Relaxed structures from a DFT study of an Al vacancy near the interface of Si3N4 on the polar faces of Al0.25Ga0.75N

They can include metastable forms and reference structures, such as a clean host or a free molecule. Learned potentials proposed many of the starting structures, and made any amorphous part.

A periodic cell (Al19Ga55H21N146Si50, charge +1), relaxed in HSE06:
291
Lattice="11.4786 0 0 -0.4415 11.4701 0 -0.3003 -0.2072 23.7841" pbc="T T T"
N 10.728 0.656 0.047
H 7.26 10.405 0.016
N 0.529 0.951 0.145
N 0.03 6.621 0.538
N 9.146 4.454 0.705
N 6.937 2.022 0.818
N 3.774 2.726 0.803
N 6.063 5.041 0.762
N 4.224 11.113 0.763
N 1.34 0.351 0.934
N 0.774 3.628 0.864
N 8.264 7.398 0.913
N 5.229 8.083 0.912
N 2.09 8.928 0.858
N 10.542 9.526 0.857
N 3.103 5.835 0.989
N 7.472 10.482 1
Al 9.304 10.86 1.291
Ga 6.501 0.305 1.431
Ga 3.249 0.952 1.371
Ga 8.49 2.781 1.416
Ga 5.59 3.229 1.398
Ga 2.51 4.124 1.439
Ga 10.974 4.846 1.407
Ga 7.784 5.632 1.443
Ga 1.764 7.044 1.373
Ga 10.113 7.745 1.355
Al 4.755 6.302 1.457
Ga 6.971 8.677 1.535
Ga 3.874 9.35 1.494
Al 0.731 10.041 1.514
N 9.261 10.975 3.204
N 3.363 0.954 3.313
N 8.817 2.52 3.289
N 10.95 4.824 3.333
N 10.082 7.816 3.315
N 6.483 0.222 3.368
N 5.628 3.317 3.357
N 2.533 4.043 3.404
N 7.802 5.548 3.367
N 4.815 6.343 3.378
N 1.707 7.125 3.375
N 6.941 8.644 3.443
N 3.872 9.332 3.416
N 0.837 10.096 3.365
Ga 10.24 1.271 3.934
Al 3.02 5.832 3.913
Ga 1.594 0.479 3.999
Ga 6.967 2.011 3.964
Ga 3.855 2.754 3.979
Ga 0.776 3.493 3.983
Ga 9.197 4.32 3.992
Al 6.062 5.061 3.983
Ga -0.042 6.594 4.019
Ga 8.301 7.348 3.993
Al 5.205 8.095 4.016
Al 2.129 8.852 4.022
Ga 10.512 9.628 3.957
Ga 7.444 10.469 3.965
Ga 4.282 11.156 4.017
N 2.985 5.841 5.842
N 1.675 0.458 5.933
N 10.094 1.232 5.89
N 6.974 1.962 5.907
N 3.876 2.738 5.915
N 0.759 3.536 5.934
N 9.235 4.306 5.921
N 6.09 5.042 5.861
N 8.315 7.362 5.919
N 5.18 8.139 5.89
N 2.149 8.852 5.909
N 10.517 9.647 5.89
N 7.413 10.467 5.908
N -0.044 6.556 5.958
N 4.342 11.141 5.962
Al 6.529 0.214 6.532
Ga 8.753 2.498 6.52
Ga 5.646 3.262 6.54
Ga 2.56 4.051 6.528
Al 10.97 4.802 6.544
Ga 7.85 5.561 6.515
Ga 4.758 6.326 6.518
Al 1.712 7.089 6.504
Ga 10.095 7.867 6.55
Ga 6.962 8.653 6.511
Al 3.882 9.37 6.529
Ga 3.442 0.967 6.589
Ga 0.366 1.742 6.599
Ga 0.813 10.133 6.577
Ga 9.198 10.923 6.551
N 6.524 0.213 8.429
N 10.985 4.786 8.43
N 7.816 5.552 8.441
N 1.72 7.092 8.386
N 6.938 8.628 8.447
N 3.915 9.331 8.412
N 3.415 0.998 8.535
N 0.408 1.698 8.549
N 8.749 2.498 8.454
N 5.619 3.282 8.488
N 2.605 4.004 8.482
N 4.819 6.316 8.472
N 10.096 7.908 8.481
N 0.836 10.185 8.533
N 9.203 10.914 8.495
Ga 9.189 4.308 9.038
Ga -0.045 6.601 9.037
Ga 8.303 7.359 9.027
Al 5.216 8.09 9.034
Ga 10.076 1.232 9.124
Ga 6.97 1.996 9.094
Al 3.889 2.756 9.116
Ga 0.839 3.516 9.149
Al 6.096 5.031 9.058
Ga 3.016 5.812 9.098
Ga 2.15 8.852 9.121
Ga 7.418 10.409 9.092
Ga 4.304 11.13 9.079
Al 1.709 0.448 9.185
Ga 10.547 9.69 9.206
N 6.123 4.995 10.946
N 8.339 7.377 10.93
N 5.21 8.082 10.917
N 3.899 2.76 11.008
N 9.191 4.31 10.955
N 2.963 5.836 11.039
N -0.021 6.637 10.954
N 7.427 10.408 11.048
N 4.262 11.042 11.012
N 1.683 0.446 11.1
N 10.062 1.291 11.058
N 7.032 1.976 11.058
N 0.818 3.493 11.136
N 2.178 8.799 11.079
N 10.552 9.75 11.215
Ga 10.964 4.861 11.534
Ga 6.463 0.164 11.598
Al 8.78 2.576 11.579
Ga 5.666 3.224 11.635
Ga 7.855 5.615 11.589
Ga 4.781 6.269 11.562
Ga 10.095 7.894 11.611
Ga 6.981 8.592 11.571
Al 3.925 9.259 11.611
Ga 3.472 0.962 11.718
Al 0.348 1.703 11.656
Al 1.667 7.065 11.681
Ga 2.604 4.054 11.791
Ga 9.126 11.023 11.767
Ga 0.943 10.108 11.872
H 0.227 1.503 13.232
H 3.707 1.115 13.294
N 6.105 0.021 13.429
N 8.938 2.942 13.38
N 10.797 5.19 13.457
N 8.079 5.762 13.5
N 5.019 6.1 13.454
N 9.993 7.804 13.5
N 6.984 8.274 13.455
N 1.394 7.144 13.551
N 4.064 8.677 13.556
N 5.584 3.133 13.731
N 2.962 4.278 13.661
N 9.028 -0.005 13.803
N 1.594 9.818 13.803
H 6.555 3.388 13.938
H -0.014 4.527 13.877
Si 9.152 4.558 13.932
Si 8.397 7.404 14.012
Si 5.496 7.608 14.045
H 4.265 9.61 13.95
Si -0.213 6.83 14.118
Si 4.563 4.649 14.215
H 0.469 2.651 14.299
Si 2.391 8.331 14.314
H 9.329 10.975 14.352
Si 5.628 1.351 14.46
Si 6.965 11.186 14.49
Si 8.851 1.72 14.561
N 0.573 3.386 15.008
Si 2.19 3.905 15.128
Si 0.925 10.597 15.095
N 7.278 1.382 15.155
N 1.556 0.799 15.358
N 10.698 10.644 15.497
N 9.21 4.304 15.598
N 10.12 1.833 15.745
N 3.392 2.747 15.706
N 8.469 7.848 15.718
N 4.678 0.476 15.77
N 5.696 7.652 15.756
N 6.598 10.175 15.791
N 4.719 4.842 15.943
N -0.38 6.781 15.869
Si 10.631 3.454 16.017
N 2.818 8.037 16.007
Si -0.071 0.804 16.094
Si 3.046 1.183 16.134
H 9.05 5.096 16.205
N 1.958 5.249 16.261
Si 7.041 8.586 16.294
Si 9.813 7.575 16.748
Si 4.383 7.931 16.748
N 1.296 10.015 16.735
Si 4.558 3.352 16.836
Si 5.278 10.865 16.775
H 6.434 2.055 16.924
Si 0.5 5.746 17.007
Si 3.456 5.401 17.052
Si -0.357 10.192 17.12
Si 2.515 9.156 17.441
N 4.247 9.578 17.376
N 11.073 4.216 17.458
N 5.712 2.366 17.579
H 6.808 6.064 17.707
N -0.123 0.315 17.812
N 2.61 1.361 17.777
N 10.313 8.912 17.779
N 9.405 6.433 17.948
N 6.853 0.119 18.032
N 4.066 6.707 17.956
N 7.085 8.768 18.012
N 3.529 4.016 18.058
H 2.041 0.632 18.176
H 8.762 2.149 18.399
N 0.608 6.736 18.448
Si 7.933 6 18.654
Si 7.379 10.361 18.729
Si 2.699 2.742 18.775
N 9.634 2.21 18.917
Si 10.057 3.895 18.882
Si 5.92 1.282 19.003
Si 10.377 0.697 19.192
N 8.355 4.434 19.197
Si 10.571 6.508 19.232
N 2.118 8.838 19.182
N 8.994 10.68 19.322
Si 10.121 9.299 19.476
Si 6.51 8.128 19.572
Si 4.276 6.281 19.673
N 5.003 -0.066 19.818
N 1.323 3.047 19.785
Si 1.609 7.257 19.791
N 10.922 4.965 19.929
N 3.832 2.298 19.969
N 5.439 4.909 20.036
N 2.574 5.86 20.135
N 7.505 6.864 20.112
N 4.904 7.931 20.127
N 6.413 2.477 20.236
N 9.904 7.778 20.175
N 6.657 9.756 20.18
N 2.161 0.32 20.342
Si 7.112 4.056 20.291
N -0.015 9.892 20.434
Si 1.728 10.063 20.407
Si 1.12 4.647 20.471
Si 3.788 0.736 20.64
Si 4.908 3.369 20.608
Si 4.794 9.737 20.653
N 11.025 0.973 20.869
Si 1.166 1.63 20.852
H -0.364 10.73 20.906
Si 8.701 7.368 21.325
N 0.696 7.339 21.41
H 0.143 8.194 21.362
N 3.145 9.891 21.518
Si 7.271 10.081 21.779
H 7.598 0.913 21.914
N 8.394 0.278 22.003
N 7.348 4.309 22.041
Si 9.882 1.198 22.213
N 0.741 4.774 22.173
N 9.541 6.002 22.222
N 8.211 8.736 22.2
N 4.08 0.951 22.322
N 1.718 2.323 22.343
N 4.521 3.653 22.265
N 5.537 10.148 22.273
H 5.487 6.158 22.392
N 10.081 2.949 22.474
Si -0.167 6.197 22.493
Si 8.955 4.37 22.691
Si 5.766 4.761 22.778
Si 4.047 10.837 22.787
Si 3.417 2.433 22.852
Si 0.388 3.292 22.975
H 1.834 8.707 23.621
H 10.202 9.317 23.619
H 7.932 7.367 23.687
H 4.957 7.92 23.676

A periodic cell (Al19Ga55H21N146Si50, net moment 1 μB), relaxed in HSE06:
291
Lattice="11.4786 0 0 -0.4415 11.4701 0 -0.3003 -0.2072 23.7841" pbc="T T T"
H 7.489 10.243 0.051
N 0.035 6.689 0.519
N 9.161 4.417 0.672
N 9.993 1.102 0.807
N 6.965 1.987 0.838
N 3.765 2.668 0.835
N 0.753 3.676 0.805
N 6.076 5.016 0.781
N 2.13 8.91 0.845
N 4.298 11.064 0.759
N 8.312 7.382 0.933
N 5.24 8.026 0.926
N 10.595 9.744 0.901
N 3.107 5.798 0.978
N 7.477 10.381 1.051
Ga 8.676 2.574 1.348
Ga 10.156 7.85 1.349
Ga 6.558 0.263 1.422
Ga 5.643 3.182 1.418
Ga 10.951 4.856 1.406
Ga 1.781 7.02 1.373
Ga 3.385 0.87 1.486
Ga 2.493 4.085 1.455
Ga 7.828 5.574 1.454
Al 4.755 6.254 1.478
Ga 3.915 9.316 1.505
Al 0.861 10.099 1.527
Ga 6.968 8.604 1.577
Al 9.211 10.865 1.556
N 8.771 2.511 3.314
N 10.949 4.838 3.326
N 10.107 7.838 3.31
N 6.522 0.184 3.378
N 3.474 0.931 3.394
N 5.641 3.306 3.372
N 2.565 4.051 3.41
N 7.819 5.538 3.377
N 4.821 6.317 3.393
N 1.726 7.112 3.375
N 3.897 9.308 3.427
N 0.871 10.086 3.366
N 9.203 10.888 3.39
N 0.392 1.696 3.452
N 6.937 8.592 3.48
Ga 0.791 3.46 3.946
Al 3.03 5.812 3.925
Ga 1.667 0.469 4.018
Ga 10.14 1.247 3.969
Ga 6.983 1.998 3.958
Ga 3.876 2.761 4
Ga 9.205 4.282 3.984
Al 6.082 5.042 3.989
Ga -0.035 6.581 4.008
Ga 8.331 7.327 3.998
Al 5.209 8.056 4.038
Al 2.15 8.835 4.026
Ga 10.549 9.621 4.009
Ga 7.42 10.409 4.04
Ga 4.345 11.125 4.054
N 10.077 1.213 5.947
N 6.975 1.942 5.925
N 3.887 2.733 5.94
N 0.775 3.546 5.945
N 9.247 4.292 5.929
N 6.104 5.03 5.872
N 2.997 5.832 5.856
N 8.335 7.349 5.931
N 5.188 8.116 5.912
N 2.167 8.836 5.917
N 10.548 9.633 5.936
N 1.715 0.427 5.974
N -0.033 6.549 5.958
N 7.408 10.436 5.973
N 4.368 11.116 5.998
Ga 8.755 2.486 6.535
Ga 5.659 3.246 6.546
Ga 2.556 4.039 6.531
Al 10.986 4.788 6.539
Ga 7.87 5.545 6.515
Ga 4.767 6.304 6.527
Al 1.722 7.075 6.504
Ga 6.971 8.623 6.533
Al 3.895 9.352 6.544
Al 6.541 0.202 6.563
Ga 3.461 0.953 6.602
Ga 0.381 1.733 6.554
Ga 10.114 7.853 6.562
Ga 0.842 10.125 6.601
Ga 9.208 10.909 6.571
N 10.991 4.782 8.436
N 7.824 5.545 8.447
N 1.728 7.082 8.392
N 3.925 9.319 8.429
N 6.533 0.205 8.46
N 0.419 1.69 8.543
N 8.751 2.495 8.476
N 5.629 3.275 8.502
N 2.615 3.996 8.495
N 4.826 6.305 8.484
N 10.106 7.896 8.497
N 6.946 8.611 8.47
N 9.212 10.899 8.52
N 3.432 0.992 8.556
N 0.851 10.173 8.56
Ga 9.199 4.303 9.037
Ga -0.036 6.589 9.038
Ga 8.314 7.346 9.032
Al 5.223 8.077 9.041
Ga 10.091 1.227 9.114
Ga 6.978 1.992 9.104
Al 3.899 2.751 9.12
Ga 0.844 3.503 9.135
Al 6.106 5.023 9.059
Ga 3.022 5.801 9.098
Ga 2.16 8.838 9.126
Ga 7.427 10.397 9.098
Ga 4.311 11.121 9.088
Al 1.718 0.447 9.182
Ga 10.559 9.681 9.21
N 8.346 7.373 10.937
N 5.216 8.077 10.925
N 3.906 2.759 11.017
N 9.197 4.31 10.958
N 6.131 4.992 10.95
N 2.969 5.833 11.043
N -0.013 6.634 10.96
N 4.266 11.036 11.024
N 1.691 0.447 11.108
N 10.07 1.289 11.058
N 7.037 1.973 11.071
N 0.824 3.491 11.136
N 2.186 8.791 11.085
N 7.432 10.403 11.057
N 10.561 9.747 11.223
Ga 10.971 4.856 11.528
Ga 6.469 0.16 11.597
Al 8.787 2.574 11.57
Ga 5.673 3.223 11.635
Ga 7.862 5.612 11.587
Ga 4.786 6.264 11.558
Ga 10.103 7.892 11.608
Ga 6.987 8.589 11.568
Al 3.931 9.254 11.611
Ga 3.481 0.96 11.719
Al 0.353 1.704 11.651
Al 1.674 7.06 11.681
Ga 2.607 4.052 11.786
Ga 9.134 11.022 11.756
Ga 0.951 10.106 11.859
H 0.223 1.52 13.231
H 3.737 1.13 13.3
N 6.102 0.021 13.428
N 8.936 2.949 13.372
N 10.799 5.192 13.455
N 8.08 5.765 13.5
N 5.024 6.101 13.45
N 9.996 7.805 13.498
N 6.987 8.276 13.454
N 1.397 7.144 13.553
N 4.071 8.675 13.555
N 5.584 3.141 13.734
N 2.96 4.287 13.659
N 9.024 0.003 13.797
N 1.617 9.82 13.786
H 6.555 3.396 13.942
H -0.012 4.531 13.874
Si 9.153 4.561 13.926
H 4.271 9.609 13.945
Si 8.4 7.406 14.004
Si 5.499 7.608 14.039
Si -0.212 6.832 14.112
Si 4.562 4.655 14.21
H 0.471 2.67 14.288
Si 2.398 8.332 14.307
H 9.33 10.984 14.34
Si 5.622 1.357 14.447
Si 8.848 1.726 14.546
Si 6.965 11.196 14.485
N 0.577 3.391 15.011
N 7.275 1.392 15.146
Si 2.192 3.918 15.126
Si 0.948 10.608 15.067
N 1.576 0.811 15.325
N 10.716 10.655 15.447
N 9.205 4.307 15.594
N 10.124 1.841 15.719
N 3.396 2.764 15.704
N 5.695 7.659 15.749
N 8.467 7.857 15.707
N 4.677 0.49 15.766
N 6.598 10.187 15.787
N 4.719 4.859 15.938
N -0.384 6.786 15.861
Si -0.057 0.817 16.038
Si 10.628 3.461 16.011
N 2.819 8.044 16.002
Si 3.05 1.2 16.124
H 9.048 5.103 16.195
N 1.957 5.261 16.259
Si 7.039 8.595 16.28
Si 9.81 7.585 16.734
Si 4.384 7.944 16.743
N 1.303 10.034 16.711
Si 4.562 3.371 16.831
Si 5.276 10.882 16.768
H 6.431 2.066 16.915
Si 3.457 5.417 17.047
Si 0.497 5.758 17.001
Si -0.355 10.207 17.075
N 11.067 4.232 17.449
Si 2.515 9.172 17.426
N 4.246 9.592 17.364
N 5.717 2.389 17.573
N -0.118 0.334 17.749
H 6.796 6.093 17.721
N 10.318 8.932 17.744
N 2.6 1.385 17.763
N 9.396 6.451 17.941
N 4.068 6.722 17.95
N 6.839 0.143 18.017
N 7.08 8.78 17.994
N 3.534 4.034 18.053
H 2.048 0.649 18.172
H 8.727 2.192 18.332
N 0.6 6.76 18.433
Si 7.926 6.032 18.663
Si 7.369 10.38 18.699
N 9.601 2.236 18.846
Si 2.708 2.761 18.769
Si 10.034 3.926 18.866
Si 5.908 1.308 19.002
Si 10.362 0.725 19.093
N 8.337 4.464 19.203
Si 10.565 6.534 19.224
N 2.111 8.862 19.163
N 8.991 10.706 19.257
Si 10.117 9.33 19.439
Si 6.503 8.151 19.559
Si 4.268 6.303 19.671
N 4.994 -0.048 19.803
N 1.347 3.082 19.79
Si 1.6 7.286 19.774
N 10.915 4.989 19.908
N 3.839 2.301 19.957
N 5.41 4.926 20.048
N 2.564 5.891 20.116
N 7.5 6.901 20.116
N 9.895 7.816 20.148
N 4.897 7.954 20.113
N 6.651 9.78 20.148
N 6.401 2.506 20.238
N 2.154 0.339 20.322
Si 7.085 4.093 20.297
N -0.024 9.926 20.399
Si 1.722 10.084 20.391
Si 1.117 4.686 20.451
Si 3.781 0.742 20.639
Si 4.889 3.38 20.63
Si 4.791 9.761 20.634
N 11.014 1.02 20.739
Si 1.156 1.65 20.822
H -0.377 10.764 20.865
Si 8.703 7.431 21.321
H 0.132 8.23 21.334
N 0.687 7.377 21.382
N 3.142 9.905 21.5
Si 7.263 10.154 21.735
N 8.362 0.371 21.845
H 7.544 0.98 21.914
Si 9.829 1.343 21.97
N 7.313 4.359 22.038
N 0.751 4.821 22.145
N 9.531 6.063 22.209
N 8.229 8.825 22.17
N 5.541 10.184 22.236
N 4.05 0.943 22.324
N 10.046 3.065 22.302
N 4.479 3.637 22.284
N 1.633 2.265 22.373
H 5.407 6.143 22.423
Si -0.168 6.242 22.488
Si 8.928 4.428 22.675
Si 5.73 4.754 22.809
Si 4.056 10.836 22.785
Si 3.376 2.401 22.891
Si 0.354 3.345 22.933
N 10.462 0.87 23.59
H 1.881 8.686 23.608
H 7.956 7.321 23.707
H 4.976 7.859 23.691
H 10.199 9.558 23.666

A periodic cell (Al19Ga55H21N146Si50, net moment 3 μB), relaxed in HSE06:
291
Lattice="11.4786 0 0 -0.4415 11.4701 0 -0.3003 -0.2072 23.7841" pbc="T T T"
H 7.497 10.239 0.051
N 0.036 6.689 0.519
N 9.161 4.417 0.672
N 9.992 1.102 0.805
N 6.965 1.987 0.84
N 3.764 2.666 0.835
N 0.753 3.675 0.804
N 6.076 5.015 0.781
N 2.133 8.908 0.846
N 4.3 11.063 0.759
N 8.313 7.382 0.933
N 5.241 8.025 0.926
N 10.6 9.745 0.901
N 3.107 5.797 0.979
N 7.48 10.38 1.051
Ga 8.676 2.574 1.349
Ga 10.158 7.851 1.349
Ga 6.561 0.261 1.421
Ga 5.643 3.182 1.418
Ga 10.951 4.856 1.407
Ga 1.782 7.019 1.374
Ga 3.387 0.868 1.488
Ga 2.493 4.084 1.456
Ga 7.829 5.574 1.454
Al 4.756 6.253 1.479
Ga 3.917 9.316 1.506
Al 0.864 10.096 1.531
Ga 6.97 8.603 1.578
Al 9.214 10.865 1.556
N 8.772 2.511 3.314
N 10.95 4.838 3.327
N 10.108 7.838 3.311
N 6.523 0.183 3.377
N 3.476 0.931 3.396
N 5.642 3.306 3.373
N 2.566 4.051 3.411
N 7.82 5.538 3.377
N 4.822 6.317 3.393
N 1.727 7.112 3.375
N 3.898 9.308 3.428
N 0.873 10.086 3.369
N 9.205 10.888 3.39
N 0.393 1.697 3.455
N 6.939 8.592 3.48
Ga 0.792 3.461 3.948
Al 3.031 5.811 3.925
Ga 1.668 0.47 4.019
Ga 10.142 1.247 3.97
Ga 6.984 1.997 3.958
Ga 3.876 2.761 4
Ga 9.205 4.282 3.985
Al 6.083 5.042 3.989
Ga -0.034 6.581 4.008
Ga 8.332 7.327 3.998
Al 5.211 8.056 4.039
Al 2.152 8.835 4.028
Ga 10.55 9.621 4.01
Ga 7.422 10.409 4.04
Ga 4.346 11.125 4.055
N 10.078 1.213 5.947
N 6.975 1.942 5.925
N 3.888 2.733 5.941
N 0.776 3.546 5.947
N 9.248 4.292 5.93
N 6.105 5.029 5.873
N 2.998 5.831 5.856
N 8.336 7.349 5.931
N 5.189 8.115 5.913
N 2.168 8.836 5.918
N 10.548 9.633 5.937
N 1.716 0.427 5.975
N -0.032 6.549 5.958
N 7.409 10.436 5.973
N 4.369 11.116 5.999
Ga 8.755 2.486 6.535
Ga 5.659 3.246 6.546
Ga 2.557 4.039 6.532
Al 10.987 4.788 6.54
Ga 7.871 5.545 6.515
Ga 4.768 6.304 6.527
Al 1.723 7.075 6.505
Ga 6.972 8.623 6.533
Al 3.897 9.352 6.544
Al 6.542 0.202 6.564
Ga 3.462 0.953 6.603
Ga 0.382 1.733 6.554
Ga 10.115 7.853 6.563
Ga 0.843 10.125 6.601
Ga 9.209 10.909 6.572
N 10.991 4.782 8.437
N 7.825 5.545 8.447
N 1.729 7.082 8.393
N 3.925 9.319 8.43
N 6.534 0.205 8.461
N 0.42 1.69 8.543
N 8.752 2.495 8.477
N 5.629 3.275 8.502
N 2.615 3.996 8.496
N 4.827 6.304 8.485
N 10.106 7.896 8.498
N 6.946 8.611 8.47
N 9.212 10.899 8.521
N 3.433 0.992 8.557
N 0.851 10.173 8.561
Ga 9.199 4.303 9.037
Ga -0.035 6.59 9.039
Ga 8.315 7.346 9.032
Al 5.224 8.077 9.041
Ga 10.091 1.227 9.114
Ga 6.978 1.991 9.104
Al 3.899 2.751 9.12
Ga 0.845 3.503 9.135
Al 6.106 5.023 9.059
Ga 3.023 5.801 9.098
Ga 2.16 8.838 9.127
Ga 7.428 10.397 9.099
Ga 4.311 11.121 9.088
Al 1.719 0.448 9.182
Ga 10.559 9.681 9.21
N 8.347 7.373 10.937
N 5.216 8.076 10.925
N 3.906 2.759 11.017
N 9.198 4.311 10.958
N 6.131 4.992 10.951
N 2.97 5.833 11.043
N -0.013 6.634 10.96
N 4.266 11.036 11.024
N 1.692 0.447 11.108
N 10.07 1.289 11.058
N 7.037 1.973 11.071
N 0.824 3.491 11.137
N 2.186 8.79 11.085
N 7.433 10.403 11.058
N 10.561 9.747 11.223
Ga 10.971 4.856 11.528
Ga 6.469 0.159 11.597
Al 8.787 2.574 11.57
Ga 5.673 3.223 11.635
Ga 7.863 5.612 11.587
Ga 4.787 6.264 11.558
Ga 10.103 7.892 11.608
Ga 6.987 8.589 11.569
Al 3.931 9.254 11.611
Ga 3.481 0.96 11.719
Al 0.353 1.704 11.652
Al 1.675 7.06 11.681
Ga 2.607 4.052 11.786
Ga 9.134 11.022 11.757
Ga 0.951 10.106 11.859
H 0.223 1.52 13.232
H 3.742 1.131 13.301
N 6.102 0.02 13.428
N 8.935 2.949 13.372
N 10.799 5.192 13.456
N 8.08 5.765 13.5
N 5.024 6.101 13.45
N 9.995 7.805 13.498
N 6.986 8.276 13.454
N 1.397 7.144 13.553
N 4.071 8.674 13.556
N 5.584 3.141 13.734
N 2.96 4.287 13.659
N 9.023 0.004 13.797
N 1.618 9.821 13.786
H 6.555 3.396 13.943
H -0.012 4.531 13.875
Si 9.153 4.561 13.926
H 4.271 9.608 13.945
Si 8.399 7.406 14.004
Si 5.499 7.608 14.039
Si -0.212 6.832 14.112
Si 4.562 4.654 14.21
H 0.471 2.67 14.288
Si 2.398 8.332 14.307
H 9.33 10.984 14.34
Si 5.62 1.357 14.446
Si 8.847 1.726 14.546
Si 6.964 11.196 14.485
N 0.576 3.391 15.012
N 7.274 1.392 15.145
Si 2.192 3.918 15.126
Si 0.948 10.608 15.067
N 1.576 0.811 15.325
N 10.716 10.655 15.446
N 9.204 4.307 15.594
N 10.123 1.841 15.719
N 3.395 2.764 15.705
N 5.695 7.659 15.749
N 8.466 7.856 15.707
N 4.676 0.49 15.766
N 6.597 10.187 15.787
N 4.718 4.86 15.938
N -0.384 6.785 15.861
Si -0.058 0.817 16.037
Si 10.628 3.461 16.011
N 2.818 8.044 16.002
Si 3.049 1.2 16.124
H 9.047 5.103 16.195
N 1.957 5.261 16.26
Si 7.039 8.595 16.28
Si 9.81 7.585 16.734
Si 4.384 7.944 16.743
N 1.302 10.034 16.711
Si 4.562 3.371 16.831
Si 5.276 10.882 16.768
H 6.43 2.066 16.915
Si 3.457 5.417 17.047
Si 0.496 5.758 17.001
Si -0.355 10.207 17.074
N 11.066 4.232 17.449
Si 2.515 9.172 17.426
N 4.245 9.592 17.364
N 5.716 2.389 17.573
N -0.118 0.334 17.748
H 6.795 6.095 17.723
N 10.318 8.932 17.744
N 2.6 1.385 17.763
N 9.395 6.451 17.941
N 4.067 6.722 17.95
N 6.838 0.143 18.017
N 7.079 8.78 17.994
N 3.534 4.034 18.053
H 2.047 0.649 18.172
H 8.725 2.193 18.33
N 0.599 6.76 18.433
Si 7.926 6.033 18.664
Si 7.368 10.38 18.698
N 9.599 2.237 18.844
Si 2.708 2.761 18.769
Si 10.032 3.926 18.865
Si 5.907 1.308 19.002
Si 10.36 0.725 19.091
N 8.335 4.465 19.204
Si 10.564 6.534 19.224
N 2.11 8.863 19.162
N 8.99 10.706 19.255
Si 10.116 9.33 19.438
Si 6.502 8.152 19.559
Si 4.267 6.303 19.671
N 4.993 -0.048 19.803
N 1.347 3.083 19.79
Si 1.599 7.287 19.774
N 10.914 4.989 19.907
N 3.839 2.3 19.956
N 5.409 4.926 20.048
N 2.563 5.891 20.115
N 7.5 6.902 20.117
N 9.895 7.817 20.147
N 4.896 7.953 20.113
N 6.649 9.78 20.147
N 6.401 2.506 20.238
N 2.152 0.34 20.322
Si 7.084 4.093 20.297
N -0.025 9.927 20.399
Si 1.72 10.084 20.391
Si 1.117 4.686 20.45
Si 3.779 0.742 20.639
Si 4.888 3.38 20.63
Si 4.789 9.761 20.634
N 11.012 1.022 20.737
Si 1.154 1.65 20.822
H -0.379 10.765 20.864
Si 8.702 7.434 21.321
H 0.131 8.23 21.334
N 0.687 7.377 21.382
N 3.14 9.905 21.5
Si 7.261 10.156 21.734
N 8.355 0.375 21.835
H 7.536 0.984 21.889
Si 9.822 1.347 21.963
N 7.312 4.36 22.039
N 0.75 4.822 22.145
N 9.53 6.065 22.21
N 8.229 8.829 22.169
N 5.539 10.183 22.235
N 4.048 0.942 22.324
N 10.044 3.067 22.299
N 4.478 3.637 22.285
N 1.631 2.263 22.373
H 5.404 6.142 22.424
Si -0.169 6.242 22.488
Si 8.927 4.43 22.674
Si 5.729 4.754 22.81
Si 4.055 10.836 22.785
Si 3.375 2.4 22.892
Si 0.352 3.345 22.933
N 10.449 0.87 23.579
H 1.882 8.685 23.609
H 7.958 7.32 23.708
H 4.978 7.859 23.692
H 10.202 9.558 23.666
